{"compound": "CuCa2LiN2", "space_group": "P42/mnm", "method": "DFT-r2SCAN", "formation energy [eV/atom]": -0.76}
{"compound": "Ga6Ba5O14", "space_group": "P21/c", "method": "DFT-r2SCAN", "formation energy [eV/atom]": -2.51}